Simulation summary

- Cs2Hf6N18RbSc9 [P-31m, #162]: DFT (r2SCAN) crystallographic density Dx 7.29 g/cc, energy relative to competing phases 21 meV/atom, cohesive energy (E_coh) 6.36 eV atom⁻¹
- ordered GeTe0.875Se0.125 [R3m, #160]: r2SCAN+rVV10 crystallographic density Dx 6.02 g/cc, energy relative to competing phases 37 meV/atom, cohesive energy (E_coh) 3.35 eV atom⁻¹
- cubic molybdenum hexafluoride: optB86b-vdW crystallographic density Dx 2.67 g/cc, energy relative to competing phases 35 meV/atom [observed: density = 2.88 g/cm³ (cubic, 278 K)]
- K4Se3Zn [P21/m, #11]: r2SCAN+rVV10 crystallographic density Dx 2.90 g/cc, energy relative to competing phases 40 meV/atom, cohesive energy (E_coh) 2.91 eV atom⁻¹